Computed values

DFT-r2SCAN run on SnGeSi2O8 (Cmmm) finished: formation enthalpy = -2.30 eV per atom
PET-OMAD-S+D3(BJ) (machine-learned potential) run on Cd₃ZnTe₄ (P3m1, no. 156) finished: formation enthalpy = -0.27 eV per atom
DFT-HSE06 run on CuIrRuTa (Pmmm, no. 47) (remark: doubtful: it includes the strain energy of another functional's geometry) finished: formation enthalpy = -0.35 eV per atom
SOGGA11 run on SnSi₂ (I4₁/amd, no. 141) finished: formation enthalpy = 0.14 eV per atom
PET-MAD-S 1.6+D3(BJ) (machine-learned potential) run on AgAuIn2Te4 (Fmm2) finished: formation enthalpy = -0.28 eV per atom
PET-OMat-S (machine-learned potential) run on Ir₄Sc₂Mg₂B (I4/mmm, no. 139) finished: formation enthalpy = -0.67 eV per atom
DFT-HSE06 run on Ag2Cu5Al (I4/mmm) (remark: doubtful: it includes the strain energy of another functional's geometry) finished: formation enthalpy = -0.01 eV per atom
MS0 run on Ru₂IrNb₃ (P4/mmm, no. 123) finished: formation enthalpy = -0.33 eV per atom
HSE06+D3(BJ) run on ReTiMoS6 (P3m1) (remark: doubtful: the cell isn't fully relaxed) finished: formation enthalpy = -0.98 eV per atom
SevenNet-0 (machine-learned potential) run on PbSnMg₆NF (F4̄3m, no. 216) finished: formation enthalpy = -0.68 eV per atom
MACE-MPA-0 (machine-learned potential) run on LiAu₃Hf₂ (P4mm, no. 99) finished: formation enthalpy = -0.43 eV per atom
PET-OMAD-S (machine-learned potential) run on Mo₂LaSi₂C (P4/mmm, no. 123) finished: formation enthalpy = -0.50 eV per atom